DFT results

Q: What does r2SCAN give for the (20-1) facet of Fe5Co4Ge (space group C2/m)?
A: The surface energy σ is 2.53 J/m2.

Task: estimate the r2SCAN result for Ca2Rh12Sn7 (space group P-6).
Answer: modulus of rigidity 22 GPa and Young's modulus E 64 GPa

Q: What does r2SCANh give for SrHg12Cd11O24 (space group C2/m)?
A: The net spin moment is 0.00 μ_B/atom.

Task: estimate the r2SCAN+U result for a neutral Ni vacancy in Mg2Ni2Ta2O9 (space group P-3c1) (nickel chemical potential at its upper limit).
Answer: formation energy E_f 5.35 eV

Task: estimate the r2SCAN result for MnSc2O4 (space group Fd-3m).
Answer: density ρ 4.04 g/cc, E_hull (compound itself excluded from the hull) 13 meV per atom and E_coh per atom 6.52 eV per atom

Q: What does r2SCAN+rVV10 give for GeSb4Se8 (space group F-43m)?
A: The V/N is 29.3 Å³/atom.

Q: What does r2SCAN give for CuAlGeSe4 (space group I-4)?
A: The density ρ is 4.86 g/cc, the E_hull (compound itself excluded from the hull) is -5 meV per atom and the E_coh per atom is 3.64 eV per atom.
Experimentally, CuAlGeSe4 (tetragonal) has a density of 4.75 g/cm³.

Task: estimate the r2SCAN result for HoPt7 (space group Fm-3m).
Answer: V/N 16.1 Å³/atom

Task: estimate the r2SCAN+rVV10 result for AgInS2 (space group P-4m2).
Answer: enthalpy of formation -0.55 eV per atom

Q: What does RPBE give for the (001) facet of Cr3MnAl2 (space group P4mm)?
A: The Ead of C using RPBE is 0.91 eV.

Task: estimate the HSE06 result for ordered BeSnSb0.5P1.5 (space group C2).
Answer: calculated Eg (direct) 1.14 eV and calculated E_gap with SO coupling 0.93 eV

Q: What does HSE06 give for Ca2Zr3O8 (space group C2/m)?
A: The calculated Eg (direct) is 5.51 eV and the calculated E_gap with SO coupling is 5.40 eV.

Task: estimate the r2SCAN result for Mg2Rh5SiB2 (space group P4/mbm).
Answer: net spin moment 0.00 μ_B/atom

Task: estimate the HSE06 result for trifluoromethyl iodide (space group Cmce).
Answer: calculated Eg (direct) 4.74 eV

Q: What does r2SCAN give for the (01-15) facet of ordered W0.125Mo0.875 (space group R-3m)?
A: The surface energy σ is 3.31 J/m2.

Task: estimate the r2SCAN result for In2TeS4 (space group I4/m).
Answer: density ρ 4.31 g/cc, E_hull (compound itself excluded from the hull) 47 meV per atom and E_coh per atom 3.20 eV per atom

Q: What does r2SCAN give for Gd2ZrN3 (space group P-3m1)?
A: The modulus of rigidity is 135 GPa and the Young's modulus E is 328 GPa.

Task: estimate the r2SCAN result for O in an interstitial position in CaTi2Ir2 (space group I4/mmm).
Answer: O–host binding energy for a single guest atom 3.28 eV, relaxation volume of one O interstitial 2.7 Å^3 and change in total magnetic moment of the cell on adding one O atom 0.00 μB

Task: estimate the HSE06+D3 result for zinc-blende InP (space group F-43m).
Answer: net spin moment 0.00 μ_B/atom

Task: estimate the r2SCAN result for Pd2Pt5Zn (space group I4/mmm).
Answer: density ρ 17.45 g/cc, E_hull (compound itself excluded from the hull) -7 meV per atom, E_coh per atom 4.98 eV per atom and N(EF) 0.83 per eV per atom

Q: What does HSE06 give for BaCaAl4O8 (space group Imm2)?
A: The calculated E_gap is 6.33 eV.

Q: What does r2SCAN give for Mg2HfO4 (space group C2/m)?
A: The density ρ is 5.42 g/cc and the E_coh per atom is 6.26 eV per atom.

Q: What does r2SCAN+rVV10 give for NaCl-type gallium(II) telluride?
A: The net spin moment is 0.00 μ_B/atom.

Q: What does r2SCAN+rVV10 give for AuSb (space group Fm-3m)?
A: The density ρ is 11.62 g/cc, the E_hull (compound itself excluded from the hull) is 32 meV per atom, the E_coh per atom is 3.31 eV per atom and the N(EF) is 0.46 per eV per atom.